{"compound": "rock-salt GaN", "space_group": "Fm-3m", "system": "-2% uniaxial strain along [001]", "method": "PET-OMAD-S (machine-learned potential)", "energy relative to the unstrained structure [meV per atom]": 2.969, "stress along the uniaxial loading direction (positive for tension) [GPa]": -5.184}
{"compound": "tetragonal Mg₅ZnO₆", "space_group": "P4/mmm", "system": "biaxially strained by +2% in the (001) plane", "method": "r2SCAN", "energy relative to the unstrained structure [meV per atom]": 6.967, "avg. in-plane stress (+ = tension) [GPa]": 5.946}
{"compound": "monoclinic La₄S₂TeSeH₄", "space_group": "C2/m", "system": "biaxially strained by +2.4% in the (001) plane", "method": "PBEsol", "energy relative to the unstrained structure [meV per atom]": 10.87, "avg. in-plane stress (+ = tension) [GPa]": 3.681}
{"compound": "rhombohedral MgZnSSe", "space_group": "R3m", "system": "biaxially strained by +3% in the (10-10) plane", "method": "PBEsol", "energy relative to the unstrained structure [meV per atom]": 11.95, "avg. in-plane stress (+ = tension) [GPa]": 2.787}
{"compound": "Mg2ZnCdTe4", "space_group": "Pm", "system": "-2.4% biaxial strain in the (001) plane", "method": "AM05", "energy relative to the unstrained structure [meV per atom]": 6.917, "avg. in-plane stress (+ = tension) [GPa]": -1.393}
{"compound": "half-Heusler TaIrGe", "system": "biaxially strained by -2% in the (110) plane", "method": "rSCAN", "energy relative to the unstrained structure [meV per atom]": 17.46, "avg. in-plane stress (+ = tension) [GPa]": -7.975}
{"compound": "triclinic As₄S₃O", "space_group": "P1", "system": "biaxially strained by +1.5% in the (001) plane", "method": "rVV10", "energy relative to the unstrained structure [meV per atom]": 2.362, "avg. in-plane stress (+ = tension) [GPa]": 1.065}
{"compound": "In3Al2P5", "space_group": "I-4m2", "system": "-2% biaxial strain in the (001) plane", "method": "rVV10", "energy relative to the unstrained structure [meV per atom]": 6.188, "avg. in-plane stress (+ = tension) [GPa]": -2.077}
{"compound": "orthorhombic CsK₃Cl₄", "space_group": "Cmmm", "system": "biaxially strained by +4.5% in the (010) plane, cell otherwise fixed", "method": "PBEsol", "energy relative to the unstrained structure [meV per atom]": 15.52, "avg. in-plane stress (+ = tension) [GPa]": 1.436}
{"compound": "LiSrP", "space_group": "P-6m2", "system": "-2.4% biaxial strain in the (11-20) plane", "method": "LDA", "energy relative to the unstrained structure [meV per atom]": 9.636, "avg. in-plane stress (+ = tension) [GPa]": -3.074}
{"compound": "SrNbNO2", "space_group": "P4mm", "system": "+4.5% shear strain between [100] and [001]", "method": "PET-OMAD-S (machine-learned potential)", "energy relative to the unstrained structure [meV per atom]": 6.187, "shear stress [GPa]": 3.219}
{"compound": "monoclinic In₃Ga₂P₂Sb₃", "space_group": "C2", "system": "biaxially strained by +1.6% in the (010) plane, cell otherwise fixed", "method": "PBEsol", "energy relative to the unstrained structure [meV per atom]": 5.183, "avg. in-plane stress (+ = tension) [GPa]": 1.759}
{"compound": "orthorhombic Ba₂Au₂Sn", "space_group": "Immm", "system": "biaxially strained by -1.5% in the (100) plane", "method": "MACE-MPA-0 (machine-learned potential)", "energy relative to the unstrained structure [meV per atom]": 2.449, "avg. in-plane stress (+ = tension) [GPa]": -0.848}
{"compound": "orthorhombic BaCaMgTe₃", "space_group": "Cmcm", "system": "biaxially strained by +3% in the (100) plane, cell otherwise fixed", "method": "r2SCAN", "energy relative to the unstrained structure [meV per atom]": 9.792, "avg. in-plane stress (+ = tension) [GPa]": 1.363}
{"compound": "tetragonal Cs₂O₈IBr", "space_group": "I-4m2", "system": "biaxially strained by +0.5% in the (001) plane", "method": "PET-OMat-S+D3(BJ) (machine-learned potential)", "energy relative to the unstrained structure [meV per atom]": 0.100, "avg. in-plane stress (+ = tension) [GPa]": 0.145}
{"compound": "Ba5SSe4", "space_group": "Immm", "system": "+2.4% uniaxial strain along [010], other dimensions held", "method": "optPBE-vdW", "energy relative to the unstrained structure [meV per atom]": 4.943, "stress along the uniaxial loading direction (positive for tension) [GPa]": 1.790}
{"compound": "WSSe", "space_group": "R3m", "system": "+1.5% biaxial strain in the (0001) plane, other dimensions held", "method": "LDA", "energy relative to the unstrained structure [meV per atom]": 6.863, "avg. in-plane stress (+ = tension) [GPa]": 4.079}
{"compound": "beta-HgS", "space_group": "F-43m", "system": "uniaxial strain ε = -1% along [001]", "method": "Stillinger-Weber (force field)", "energy relative to the unstrained structure [meV per atom]": 0.392, "stress along the uniaxial loading direction (positive for tension) [GPa]": -0.496}
{"compound": "K2CaIBr3", "space_group": "Cm", "system": "+1% uniaxial strain along [010]", "method": "MS0", "energy relative to the unstrained structure [meV per atom]": 0.304, "stress along the uniaxial loading direction (positive for tension) [GPa]": 0.305}
{"compound": "half-Heusler YNiSb", "system": "biaxially strained by -1.2% in the (001) plane", "method": "LDA", "energy relative to the unstrained structure [meV per atom]": 4.638, "avg. in-plane stress (+ = tension) [GPa]": -3.189}
{"compound": "Li3NbO4", "space_group": "I4/mmm", "system": "-0.75% biaxial strain in the (110) plane", "method": "TM", "energy relative to the unstrained structure [meV per atom]": 1.049, "avg. in-plane stress (+ = tension) [GPa]": -1.948}
{"compound": "NaO2Cl", "space_group": "C2/c", "system": "-0.5% uniaxial strain along [001]", "method": "PBEsol", "energy relative to the unstrained structure [meV per atom]": 0.057, "stress along the uniaxial loading direction (positive for tension) [GPa]": -0.235}
{"compound": "rock salt BaO", "system": "+1.5% shear deformation between [001] and [110]", "method": "LDA", "energy relative to the unstrained structure [meV per atom]": 0.507, "shear stress [GPa]": 0.531}
{"compound": "orthorhombic K₃AlP₂", "space_group": "Ibam", "system": "biaxially strained by +2.4% in the (001) plane", "method": "r2SCAN+D4", "energy relative to the unstrained structure [meV per atom]": 4.692, "avg. in-plane stress (+ = tension) [GPa]": 1.052}
{"compound": "tetragonal InGa₂AlP₄", "space_group": "P-4m2", "system": "biaxially strained by +1% in the (001) plane, cell otherwise fixed", "method": "TM", "energy relative to the unstrained structure [meV per atom]": 3.465, "avg. in-plane stress (+ = tension) [GPa]": 1.744}
{"compound": "tetragonal LaLuV₂O₈", "space_group": "I-4m2", "system": "biaxially strained by +0.5% in the (001) plane", "method": "r2SCAN", "energy relative to the unstrained structure [meV per atom]": 0.489, "avg. in-plane stress (+ = tension) [GPa]": 1.108}
{"compound": "trigonal In₃Al₃NP₅", "space_group": "P3m1", "system": "uniaxial strain ε = +1.5% along [1-100]", "method": "rMS-RPBEl", "energy relative to the unstrained structure [meV per atom]": 1.431, "stress along the uniaxial loading direction (positive for tension) [GPa]": 1.575}
{"compound": "trigonal HfTaNbC₃", "space_group": "P3m1", "system": "biaxially strained by +2.4% in the (11-20) plane, cell otherwise fixed", "method": "PET-MAD-S 1.6 (machine-learned potential)", "energy relative to the unstrained structure [meV per atom]": 23.61, "avg. in-plane stress (+ = tension) [GPa]": 13.10}
{"compound": "cubic WMo₂Cr", "space_group": "F-43m", "system": "biaxially strained by -0.75% in the (001) plane", "method": "BEEF-vdW", "energy relative to the unstrained structure [meV per atom]": 3.033, "avg. in-plane stress (+ = tension) [GPa]": -4.228}
{"compound": "monoclinic MgZn₄Se₃Te₂", "space_group": "Cm", "system": "biaxially strained by +2% in the (001) plane", "method": "PET-MAD-S 1.6 (machine-learned potential)", "energy relative to the unstrained structure [meV per atom]": 4.747, "avg. in-plane stress (+ = tension) [GPa]": 1.498}
{"compound": "CaIrO3-type MgSiO₃", "system": "uniaxial strain ε = -2% along [010]", "method": "PBEsol", "energy relative to the unstrained structure [meV per atom]": 4.215, "stress along the uniaxial loading direction (positive for tension) [GPa]": -7.827}
{"compound": "2H-WSe₂", "system": "+2.4% shear deformation between [11-20] and [1-100]", "method": "r2SCAN+D3(BJ)", "energy relative to the unstrained structure [meV per atom]": 2.988, "shear stress [GPa]": 1.942}